{"compound": "Cu2ZnPbTe4", "space_group": "Fmm2, no. 42", "method": "MS0", "calculated energy band gap [eV]": 0.00}
{"compound": "ZrW2MoSe7S", "space_group": "Pm, no. 6", "method": "HSE06+D3(BJ)", "calculated energy band gap [eV]": 0.00}
{"compound": "(001)-oriented Sc2CrC2 surface", "space_group": "C2/m, no. 12", "system": "16.5 Å film", "method": "HSE06", "calculated energy band gap [eV]": 0.00}
{"compound": "(11-20)-oriented Hf2GaC surface", "space_group": "R-3m, no. 166", "system": "6.5 Å film", "method": "HSE06", "calculated energy band gap [eV]": 0.00}